| Formula | Functional | Ta-N distance in the transition state (breaking bond) [Å] | Magnitude of the transition state's imaginary frequency (rigid slab) [cm-1] | Net Bader charge on the adsorbate in the transition state [e] | Zero-point correction to the forward barrier [eV] |
|---|---|---|---|---|---|
| Ta(NH2)Cl3(ads) → TaCl3(ads) + NH2(ads) on ε-TaN(10-11) (N termination) | rev-vdW-DF2 | 3.35 | 101 | -0.57 | -0.06 |